DFT results

Formula & Space group & Case & Functional & Remark & Transition level above valence band (+1/-1) [eV] & Transition level below conduction band (+1/-1) [eV] \\
\hline
barium hexafluoroantimonate & P-1 & interstitial H atom & HSE06 & further charges may be stable & 5.35 & 2.04 \\